formula & symmetry & functional & N(E) within ~0.2 eV of E$_{F}$ [states/eV per atom] & Fermi-surface average of v$_{F}$ [10⁵ m/s] \\
\hline
AuInAl & No. 216 & SCAN & 0.276 & 12.72 \\